Calculated properties

hydroxylated m-ZrO2(-111) with 4.5 bridging OH/nm², reaction butanal → C4H8O* (in which its C bonds to the surface's O), 10 Pa gas pressure, 1.33 nm² cell by transition-state theory on optB88-vdW//r2SCAN+rVV10 (remark: r2SCAN+rVV10 missed its lab check on sticking probabilities; a higher saddle may lie on the way; includes a rearrangement of the surface; no saddle was found; the product can fall back, so it assumes a further step that takes 1 s) -> log10 of the net rate per site in s⁻¹ at 150 °C, ignoring competing reactions -0.2, log10 of the net rate per site in s⁻¹ at 250 °C, ignoring competing reactions -3.0, log10 of the net rate per site in s⁻¹ at 350 °C, ignoring competing reactions -4.9, log10 of the net rate per site in s⁻¹ at 450 °C, ignoring competing reactions -6.2
cubic molybdenum (Im-3m), kink in a ledge lying along [1-11] on the (110) surface plane, non-reconstructed (15 10 -3) vicinal model, 9.9 Å between kinks, 8.7 Å terraces, Mo site with CN = 11 for r_cut = 3.25 Å by PBEsol -> outward relaxation perpendicular to the vicinal surface relative to the bulk-terminated position -0.02 Å, average bond length change relative to bulk -0.6 %, ε_d − E_F (occupied states only) -2.30 eV
rutile TiO2 supercell (8 formula units) containing 1 oxygen vacancy and 2 Sc substituting for Ti, 0% biaxially strained (001) film, most stable arrangement identified, orthorhombic Imm2 by r2SCAN+rVV10 (remark: not checked against measurements) -> theoretical band-gap energy 2.69 eV
gas-phase MoO2FCl fragmenting into MoO2Cl and atomic fluorine by CCSD(T)//ωB97X-D3(BJ) (remark: not checked against measurements; some of this molecule's thresholds have a large triples correction) -> bond cleavage energy at 0 K 5.54 eV
In2O3 (amorphous), In atom (bonded to 5 O at 2.06 to 2.21 Å), melt-quench model no. 3, without defects by HSE06 on r2SCAN geometries (remark: such values missed their lab check, which had only other elements; a learned potential made the glass) -> QCC C_Q for In-115 -239 MHz
amorphous In-Ga-Zn oxide (In:Ga:Zn = 1:2:1), In atom (neighbours O at 2.08, 2.11, 2.13, 2.15 and 2.19 Å; nearest metal Ga at 3.14 Å; 5.27 Å from the defect) at an O vacancy (charge +1; the missing O was bonded to 2 Ga and 1 Zn; nearest metals Zn at 1.8 Å, Ga at 1.9 Å, Ga at 2.3 Å, Ga at 2.9 Å and Ga at 3.6 Å) by HSE06 on r2SCAN geometries (remark: a learned potential made the glass; this form is never the stable one in HSE06) -> s-like net spin within the atom's PAW radius 0.005 electrons, p contribution to the atom's net spin in its projector augmented-wave (PAW) sphere 0.005 electrons, n_d↑ − n_d↓ in the atom's PAW sphere 0.002 electrons
aqueous equilibrium [Zr(H2O)8]⁴⁺ + Cl⁻ ⇌ [ZrCl(H2O)7]³⁺ + H2O by ωB97M-V/C-PCM//B3LYP-D4 with no outer waters (remark: the same calculation in ωB97M-V/SMD missed its lab check) -> log10 of the association constant at 25 °C 10.2
Cr-doped tetragonal (P42/nmc) ZrO2 with Cr on 18.8% of cation sites and compensating vacancies on 4.69% of O sites, fully relaxed Zr26Cr6O61 supercell, one special quasi-random structure by r2SCAN+rVV10 (remark: not checked against measurements; the tetragonal cell is distorted, and is tetragonal only on average) -> shortest pseudocubic lattice parameter 5.044 Å, middle pseudocubic lattice parameter 5.073 Å, longest pseudocubic lattice parameter 5.102 Å